Computed values

At the LAK on r2SCAN geometries level, a Ga atom (bonded to 5 O; 3.83 Å from the defect) at an O vacancy (charge +2; the missing O was bonded to 1 Ga and 2 Zn; nearest metals Zn at 2.6 Å, Zn at 2.8 Å, Zn at 2.9 Å, Ga at 2.9 Å and Ga at 3.5 Å) in InGaZnO4 (amorphous) (remark: such values missed their lab check; a learned potential made the glass) shows a quadrupole coupling C_Q of ⁷¹Ga of 19.4 MHz.